Simulation summary

rock salt magnesia, silver replacing magnesium (AgMg), net spin 2 μB at charge +1 and 1 μB at charge 0 by HISS (remark: such values missed their lab check) -> relaxation energy in charge state +1, from the equilibrium geometry of charge state 0 1.17 eV, Huang–Rhys factor in charge state +1, starting from the geometry of charge state 0 17, effective phonon energy at charge +1, +1/0 configuration coordinate 60 meV, relaxation energy in charge state 0, from the equilibrium geometry of charge state +1 1.30 eV, Huang–Rhys factor in charge state 0, starting from the geometry of charge state +1 19, effective phonon energy at charge 0, +1/0 configuration coordinate 62 meV
ordered Ga₀.₂₅Al₀.₇₅P in P4̄3m, chromium replacing aluminum (CrAl), an ordered alloy, with the pure elements as reservoirs by rev-vdW-DF2 with HSE06 band edges (remark: not checked against measurements) -> defect formation enthalpy with the Fermi energy at midgap 2.25 eV, lowest-formation-energy charge state at midgap 0.00 e
Ge(100)-2×1 surface saturated with H–Ge–Ge–OH dimers, all oriented the same way within a row, C atom (in C5H2F6O2; bonded to 2 C and O) of reacted hexafluoroacetylacetone (enol) (turned into C5H3F6O3 (with OH from the slab, on Ge)), coverage 0.78 per nm² by HSE06 ΔSCF on r²SCAN+rVV10 geometries (remark: not checked against measurements; other products may be lower; less sure, as electrons probably drifted into a level that the hole pulls down) -> C 1s BE shift from the C site in an isolated Hhfac molecule coordinated to O and 2 C (adjacent non-hydrogen atoms at 1.31, 1.36 and 1.52 Å) -2.60 eV
gaseous Y(NHMe)3⁻, doublet, anion of: tris(methylamido)yttrium by ωB97X-D3(BJ) -> Y–N distance (center to ligand) 2.190 angstrom, smallest angle subtended at yttrium by two bonded nitrogen atoms 106 deg, largest ∠N–Y–N 110 deg
amorphous indium zinc oxide with an atomic In:Zn ratio of 2:1, O atom (of a hydroxyl; neighbours In at 2.17 Å (which has 5 O), In at 2.19 Å (6 O); H at 0.991 Å; 0.99 Å from the defect) at interstitial H (charge +1; as a hydroxyl; nearest metals In at 2.4 Å, In at 2.7 Å, In at 2.8 Å, In at 2.9 Å and In at 3.3 Å) by r²SCAN with half a core hole (remark: such values missed their lab check; a learned potential made the glass) -> ΔE_onset (O K-edge XAS, relative to the same atom without the defect) 1.70 eV, O K-edge absorption centroid shift relative to the same atom without the defect 1.48 eV
bare CoSi2(111), ending in a Si-Co-Si trilayer, N atom (bonded to 2 C and Al) of intact adsorbed Al(NMe2)3, coverage 0.91 per nm² by r²SCAN ΔSCF on r²SCAN+rVV10 geometries (remark: not checked against measurements; the hole is probably overscreened in this small cell) -> core-level N 1s binding-energy shift (relative to N bonded to 2 C and Al in gaseous Al(NMe2)3, after adding the adsorbate-free surface's work function) -0.52 eV, final-state (screening) part of the N 1s shift (relative to N bonded to 2 C and Al in gaseous Al(NMe2)3, after adding the adsorbate-free surface's work function) -1.54 eV
interstitial C near the interface of amorphous HfO2 on amorphous InGaZn4O7, 4.3 Å into the amorphous HfO2 from interface 1, bonded to 3 O at charge +4, bonded to 1 Hf + 2 O at charge +2, Fermi level at the VBM of amorphous InGaZn4O7, against graphite by HSE06 hybrid DFT (remark: one site in one model; not converged with the cell's size; not checked against measurements) -> formation energy (q = +2) -2.84 eV
AuSn in P63/mmc, NiAs-type structure, in shear on (10-10) along [-12-10], other stresses relaxed by r2SCAN meta-GGA (remark: past the first instability in r2SCAN) -> effective elastic constant of the slowest sound wave at shear strain γ = 31.5% 1.1 GPa
amorphous phase of In-Ga-Zn-O with 4:1:1 cation stoichiometry, In atom (neighbours O at 2.14, 2.14, 2.15, 2.19 and 2.22 Å; H at 2.06 Å; nearest metal In at 3.19 Å; 2.06 Å from the defect) at an O vacancy holding one H (charge +1; as H on metal; the missing O was bonded to 3 In; nearest metals In at 2.1 Å, In at 2.2 Å, In at 2.2 Å, In at 3.0 Å and In at 3.5 Å) by r2SCAN meta-GGA (remark: such values missed their lab check, which had only other elements; a learned potential made the glass) -> C_Q (e²qQ/h) of ¹¹⁵In 101 MHz, η_Q 0.66
β-phase Si₃N₄ (0001) surface with areal densities of 6.0 NH₂/nm² and 6.0 NH/nm², band of the N-H stretch of hydrogen-bonded NH2 bonded to Si (the higher in wavenumber of 2 such; one mode per cell) at the reacting site after the step N-HfCl(NH2)2* + NH3 → N-Hf(NH2)3* + HCl (earlier: HfCl4 binds at N-H and loses Cl as HCl, then NH3 replaces the grafted group's Cl with NH2, releasing HCl (twice)), 1.5 nm² cell by DFT (PBEsol) (remark: such values missed their lab check in r2SCAN+rVV10; the product may have lower forms) -> harmonic frequency ω 3152 cm⁻¹
A-lanthanum(III) oxide, silicon–strontium defect pair (SiLa–SrLa), charge -2, atom: Sr with 7 O at 2.44 to 3.03 Å, part of the defect by HSE06 ΔSCF on r²SCAN geometries (remark: such values missed their lab check, which had only other elements) -> Sr 3d core-level binding energy shift relative to substitutional Sr on the La site in charge state -1 0.31 eV
third transition state in the aqueous cleavage of the Si-N bond of Si(NH2)2(OH)-NH2 (a cluster model of silicon nitride) by HF with HCl, 3 further explicit waters, etchant at 1 mol/L, its parts already together, associative path; at this point: 2 H transfers by B3LYP-D4/C-PCM -> silicon–nitrogen separation along the bond to the leaving group 1.959 angstrom, imaginary frequency magnitude 597 cm⁻¹
cuprous iodide (CuI) in F4̄3m by RPBE -> unit-cell edge length a 6.190 angstrom
Ge–Si bond-breaking reaction in the etching of SiGe by aqueous OH⁻ with N(CH₃)₄⁺, modeled by the GeH₃-SiH₃ cluster, 3 further explicit waters, etchant at 1 mol/L, its parts already together, direct path with no adduct by PBE0-D3(BJ)/SMD//B3LYP-D4 (remark: this method missed its lab check; ωB97M-V's barriers for Ge and SiGe are far above those from measured etch rates) -> free energy of activation ΔG_act (25 °C, max. rise from reactants or any prior minimum) 104.7 kJ/mol, log10 of the Eyring rate constant per bond (s⁻¹) at 25 °C and 1 M preassociated etchant -5.6
C-doped cubic BN (F-43m) with 6.25% of the B sites substituted (5.3×10²¹ cm⁻³), periodic array of neutral dopants, at the undoped r2SCAN lattice, site symmetry 3m, no spin-orbit coupling by r2SCAN meta-GGA (remark: not checked against measurements; the valence band edge is ill-defined) -> calculated average position of the spin-majority impurity-derived gap band with respect to the valence band top 3.44 eV, calculated lower edge of the majority-spin in-gap impurity band relative to the VBM 2.86 eV, calculated height of the majority-spin in-gap dopant band top above the VB edge 3.64 eV, occupancy of the majority-spin in-gap impurity band 100 %, C-projected weight of the in-gap impurity band (majority spin) 45 %, weight on the first coordination shell of C of the majority-spin impurity band (IB) within the bandgap 32 %
C-type yttrium(III) oxide, zirconium–oxygen defect pair (Zr_Y–Oᵢ), charge 0, spin 1/2, on the Y site with 6 O at a mean 2.28 Å, about C1 symmetry, nucleus: O with 4 Y at 2.23 to 2.32 Å, 2.82 Å from the atom with the most spin by r²SCAN on HSE06 geometries (remark: this charge is never the stable one) -> e²qQ/h for ¹⁷O -0.77 MHz, Voronoi spin population of the atom 0.033 electrons
SiO2 on GaN(1-100), Si atom (bonded to 4 O at 1.58 to 1.67 Å; 2.8 Å from the defect's centre; 1.8 Å into the amorphous SiO2 from the interface) at an N vacancy with added 2 H (charge +3; 0.3 Å into the amorphous SiO2 from the interface) in a stack by HSE06 hybrid DFT (remark: one small model of the interface; atoms move off their sites; the passivant doesn't stay bonded at the defect; a lower structure may be missing) -> Si IAO charge (ground state) 1.79 e
amorphous phase of In-Ga-Zn-O with 2:3:1 cation stoichiometry, O atom (bonded to 2 In and 1 Ga; 2.42 Å from the defect) at interstitial H (charge +1; as a hydroxyl; nearest metals Ga at 2.5 Å, In at 2.6 Å, In at 2.6 Å, In at 2.8 Å and Zn at 3.2 Å) by LAK on r²SCAN geometries (remark: such values missed their lab check; a learned potential made the glass; includes a lasting rearrangement of the glass) -> ¹⁷O quadrupole coupling constant (C_Q) 4.19 MHz
surface reaction CH₃OH_ads → CH₂OH_ads + H_ads on Mo(110) with 4.5 × 10¹⁴ cm⁻² of preadsorbed N(CH₃)₂, 1.12 nm² cell by rev-vdW-DF2 (remark: not checked against measurements; the layer rearranges into a higher form than its reference, and a lower one may exist) -> reaction energy with each species adsorbed separately -0.44 eV
trinickel aluminide (Ni₃Al) in Pm3̄m, diffusion of interstitial phosphorus, on the way P takes a site of Ni and pushes that atom out, at the highest saddle for diffusion in three dimensions, P next to 5 Ni and 2 Al, host Ni displaced off the lattice sites by r2SCAN meta-GGA (remark: run without spin, though r2SCAN would give the crystal moments) -> ħω of P (softer of two modes perpendicular to the path, fixed host) 34 meV, energy ħω of the higher of the two P modes transverse to the diffusion path (frozen lattice) 50 meV
Si(OEt)4 adsorbed on bare Cu(100), coverage 0.99 per nm², intact by r²SCAN+rVV10 -> surface distortion energy 0.06 eV, deformation energy of the adsorbate 0.28 eV, interaction energy between the distorted adsorbate and distorted surface -1.77 eV, non-local dispersion part of the adsorption energy -0.94 eV
CaF2 in Fm-3m, La on Ca's site next to O on F's site, in its lowest form at each charge by r2SCAN meta-GGA (remark: not checked against measurements) -> (+1/0) level relative to the valence band maximum 1.89 eV, dε(+1/0)/dP, referenced to the VBM -9 meV/GPa, pressure coefficient of the (+1/0) transition level relative to the conduction band, as depth below the CBM 76 meV/GPa
a single W adatom on Si(111), with one F on each top Si atom by DFT (PBEsol) (remark: the same calculation in r2SCAN+rVV10 missed its lab check on barriers; the adatom is metastable, as it's lower once it enters or rearranges the surface; it may sink or react before it hops; an idealized termination) -> activation energy for adatom hopping along the easiest direction 1.577 eV
reaction Si(SiH₃)F₂-SiH₃ + F⁻ (Si-Si cleavage, aqueous, Si cluster model), 1 further explicit water, etchant at 1 mol/L, associative path by ωB97M-V/SMD//B3LYP-D4 (remark: this method missed its lab check; with so few waters the separated reactants lie too high, so the etchant seems too reactive) -> electronic complexation energy (reactant complex minus separated reactants) -10.7 kJ/mol, E_el(INT1, adduct) − E_el(separated reactants) -101.0 kJ/mol, E_elec rel. to isolated reactants (2nd intermediate, bond broken, new group on centre) -31.6 kJ/mol, ΔE_elec of the product complex vs. separated reactants -214.6 kJ/mol